Calculated properties

CH<sub>3</sub>CH<sub>2</sub>I* dissociation to CH<sub>2</sub>CH<sub>2</sub>I* and H* on the Mo(110) surface at a Cp precoverage of 2.3 nm⁻² (1.75 nm² cell) was studied in optB88-vdW//rev-vdW-DF2 (remark: the same calculation in rev-vdW-DF2 missed its lab check on clean surfaces' barriers; any barrier to entering the layer is left out; the saddle is mainly another motion than the bond's breaking; further bonds break past the saddle; the top lies below the separated reactants or products), where its energy of the transition state relative to the gas-phase reactant equals -1.25 eV.
Within RPBE//rev-vdW-DF2, the reaction N2H4* → 2 NH2* on Rh(111) precovered with 1.9 (Cp) per nm² (1.57 nm² cell) (remark: any barrier to entering the layer is left out) is found to have an energy of the transition state relative to the gas-phase reactant of 0.24 eV.
the reaction Ru(cymene)(tmm)* → Ru(CH2C(CH)CH2)(cymene)* + H* on Ru(0001) precovered with 3.8 NH per nm² (1.59 nm² cell, cymene: p-cymene, tmm: trimethylenemethane) was studied in rev-vdW-DF2 (remark: this method missed its lab check on clean surfaces' barriers; any barrier to entering the layer is left out), where its energy of the transition state relative to the gas-phase reactant equals -0.48 eV.